First-principles data

PET-OMat-S (machine-learned potential) gives chalcopyrite CuInS2 [I-42d] a maximum zone-centre vibrational frequency of the computational cell of 301.4 cm-1. SevenNet-0 (machine-learned potential) gives cubic K2TiRuO6 [Fm-3m] a minimum optical phonon frequency ω_min at the Γ point (imaginary modes negative) of -228.7 cm-1.